F on C's site in 4H-SiC [P63mc] (4H polytype, hexagonal (h) C site, neutral, 1 unpaired electron, F relaxed off the site, averaged over directions) was studied in HSE06 (partly with r2SCAN force constants) + T-matrix and Boltzmann transport (remark: the same calculation in r2SCAN missed its lab check; leaves out scattering by the defect's spin or reorientation; may not be converged in the phonon mesh; from a small supercell, whose images affect the defect strongly; rough, as a distortion around the defect is nearly unstable), where its lattice thermal conductivity at 300 K (1e17 defects/cm³) equals 467 W/(m K), its lattice thermal conductivity at 300 K (1e18 defects/cm³) equals 437 W/(m K), its lattice thermal conductivity at 300 K (1e19 defects/cm³) equals 321 W/(m K) and its lattice thermal conductivity at 300 K (1e20 defects/cm³) equals 157 W/(m K).